Crystal; Symmetry; System; Method; me* [mₑ]
Ti3Ni3PtSb4; Cm; on the lattice of Ti3Ni3PtBi4; r2SCAN; 0.92
tetragonal AgGaS2; -; +3.6% biaxial strain in the (100) plane, other dimensions held; r2SCAN; 0.17